Calculated properties

## Rh2Ga5 [No. 2], neutral Rh-on-Ga antisite (12-fold site), 28-atom supercell, Ga-rich conditions
PET-MAD-S 1.6 (machine-learned potential) results
formation enthalpy: 1.51 eV

## Nb7Rh [No. 166], neutral Rh-on-Nb antisite (site 1 of 3), 32-atom supercell
DFT (PBEsol) results
density of electronic states g(E) within roughly 0.4 eV on either side of the Fermi level: 0.875 states/eV per atom